Calculated properties

* CH3CNCH3* → CH3CNCH2* + H* on Ni/Si-terminated NiSi(111): optB88-vdW//rev-vdW-DF2 (remark: the same calculation in rev-vdW-DF2 missed its lab check; the surface itself rearranges) activation barrier from the adsorbed reactant 1.42 eV
* SiF2I2* → SiFI2* + F* on Co/Si-terminated CoSi(100): r2SCAN+rVV10//rev-vdW-DF2 (remark: the same calculation in rev-vdW-DF2 missed its lab check; only an estimate, as no saddle converged; the slab's lower magnetic state isn't used) activation barrier from the adsorbed reactant 0.90 eV, energy of the transition state relative to the gas-phase reactant -0.50 eV
* the reaction CH3NH* → CH3* + NH* on Ni-terminated δ-Ni2Si(100) (axes b < a < c): rev-vdW-DF2 (remark: this method missed its lab check) activation barrier from the adsorbed reactant 1.69 eV
* NHCH2CH2N* → NCH2CH2N* + H* on Al/Ni-terminated NiAl(110): optB88-vdW//rev-vdW-DF2 (remark: the same calculation in rev-vdW-DF2 missed its lab check) activation barrier from the adsorbed reactant 1.06 eV
* surface reaction SiH2OH_ads → SiH2_ads + OH_ads over Mo(110): optB88-vdW//rev-vdW-DF2 (remark: the same calculation in rev-vdW-DF2 missed its lab check) activation barrier from the adsorbed reactant 0.43 eV
* reaction Co(acac)2* → Co(CH3C(O)CHC(CH2)O)(acac)* + H* on Si-terminated CoSi2(111), acac: acetylacetonate: rev-vdW-DF2 (remark: this method missed its lab check) activation barrier from the adsorbed reactant 0.48 eV, energy of the transition state relative to the gas-phase reactant -1.50 eV
* decomposition of adsorbed Ru(acac)(CO)2 to adsorbed Ru(CO)2 and adsorbed acetylacetonate on the (10-15) surface of ruthenium, acac: acetylacetonate: RPBE//rev-vdW-DF2 (remark: the barrier may be far too high, as the path may not begin at the reactant's lowest pose; DFT didn't follow the whole path) activation barrier from the adsorbed reactant 0.70 eV
* reaction N2* → 2 N* on Si-terminated ZrSi2(021) (axes c < a < b): RPBE//rev-vdW-DF2 activation barrier from the adsorbed reactant 1.41 eV, energy of the transition state relative to the gas-phase reactant 1.44 eV
* the reaction CH2CH2I* → C2H4* + I* on Ni(111): RPBE//rev-vdW-DF2 (remark: the saddle is mainly another motion than the bond's breaking) activation barrier from the adsorbed reactant 0.24 eV
* bond scission in adsorbed CH3NCH2 yielding CH3NCH* + H* on the Si/Ti-terminated (131) plane of the C54 polymorph of TiSi2 (Miller indices for a < b < c): rev-vdW-DF2 (remark: this method missed its lab check) activation barrier from the adsorbed reactant 0.60 eV, energy of the transition state relative to the gas-phase reactant -1.62 eV
* reaction Cu(acac)2* → Cu(acac)* + acac* on Al-terminated θ-CuAl2(001) precovered with 15.9 Al per nm², 1.83 nm² cell, acac: acetylacetonate: optB88-vdW//rev-vdW-DF2 (remark: the same calculation in rev-vdW-DF2 missed its lab check on clean surfaces' barriers; a bond is so stretched that an adsorbate may be little more than its pieces; an adsorbed state may be short-lived; it may split as it lands; the saddle is mainly another motion than the bond's breaking) activation barrier from the adsorbed reactant 0.01 eV
* the reaction SiF2* → SiF* + F* on Ir(211): r2SCAN+rVV10//rev-vdW-DF2 (remark: the same calculation in rev-vdW-DF2 missed its lab check) activation barrier from the adsorbed reactant 0.71 eV, energy of the transition state relative to the gas-phase reactant -3.28 eV
* Mo–Cl bond scission of MoCl* to Mo* + Cl* over the Si termination of Mo5Si3(110): r2SCAN+rVV10//rev-vdW-DF2 (remark: the same calculation in rev-vdW-DF2 missed its lab check) activation barrier from the adsorbed reactant 1.49 eV
* H-transfer step from adsorbed HN(CH3)2 to the W(110) surface, HN(CH3)2* → CH3NHCH2* + H*: RPBE//rev-vdW-DF2 activation barrier from the adsorbed reactant 0.74 eV, energy of the transition state relative to the gas-phase reactant 0.18 eV
* decomposition of adsorbed Ti(NH3)I to adsorbed TiI and adsorbed NH3 on N/Ti-terminated TiN(100): rev-vdW-DF2 (remark: this method missed its lab check) activation barrier from the adsorbed reactant 0.54 eV
* the reaction Al(CH3)F2* → AlF2* + CH3* on Rh(211): RPBE//rev-vdW-DF2 activation barrier from the adsorbed reactant 0.01 eV, energy of the transition state relative to the gas-phase reactant -1.02 eV
* SiCl3F(a) → SiCl2F(a) + Cl(a) on the Si-terminated (10-12) face of TaSi2: r2SCAN+rVV10//rev-vdW-DF2 (remark: the same calculation in rev-vdW-DF2 missed its lab check) activation barrier from the adsorbed reactant 0.63 eV, energy of the transition state relative to the gas-phase reactant 0.23 eV
* CH3CCH(ads) → CH3CC(ads) + H(ads) on hexagonal MoSi2(10-11) (Si termination): RPBE//rev-vdW-DF2 (remark: a much lower path may exist) activation barrier from the adsorbed reactant 1.62 eV, energy of the transition state relative to the gas-phase reactant -0.09 eV
* the reaction Ru(dmbd)(CO)* → Ru(CO)* + dmbd* on Al-terminated RuAl(100), dmbd: 2,3-dimethylbutadiene: RPBE//rev-vdW-DF2 (remark: a much lower path may exist; only an estimate, as no saddle converged) activation barrier from the adsorbed reactant 1.65 eV
* elementary step Ta(NH2)Br2* → Ta(NH)Br2* + H* on the N-terminated (10-11) surface of ε-phase TaN: RPBE//rev-vdW-DF2 activation barrier from the adsorbed reactant 1.13 eV
* surface reaction SiFI2* → SiI2* + F* on the Si-terminated MnP-type RhSi(011) surface (axes b < a < c): RPBE//rev-vdW-DF2 (remark: a lower path, on which other bonds change too, may exist) activation barrier from the adsorbed reactant 0.54 eV
* the reaction SiBr2Cl* → SiBrCl* + Br* on Si-terminated NbSi2(10-12): RPBE//rev-vdW-DF2 activation barrier from the adsorbed reactant 0.17 eV
* reaction AlH2(acac)* → AlH(acac)* + H* on Al/Ir-terminated IrAl(110), acac: acetylacetonate: r2SCAN+rVV10//rev-vdW-DF2 (remark: the same calculation in rev-vdW-DF2 missed its lab check; a bond is so stretched that an adsorbate may be little more than its pieces) activation barrier from the adsorbed reactant 0.18 eV
* H-transfer step from adsorbed CH2NCHC(CH2)O to the Cu(111) surface, CH2NCHC(CH2)O* → CH2C(O)CHNCH* + H*: rev-vdW-DF2 (remark: this method missed its lab check) activation barrier from the adsorbed reactant 1.33 eV